Calculated properties

| compound | case | functional | remark | final-state energy with products adsorbed, relative to reactants at infinite separation [eV] | net reaction energy with reactants and products at infinite separation [eV] |
|---|---|---|---|---|---|
| amorphous WO₃ slab with a surface OH density of 4.1 per nm², modeling the native oxide on tungsten | reaction O-H* + MoO2Cl2 → O-MoO2Cl* + HCl at a full inhibitor layer of butylphosphonic acid (bound by BuPO3H2 + OH* → PC4H10O3* + H2O; 1.4 per nm²), in-plane cell area 1.46 nm² | r2SCAN+rVV10 | not checked against measurements; one patch of a glass that a learned potential made | -0.44 | 0.01 |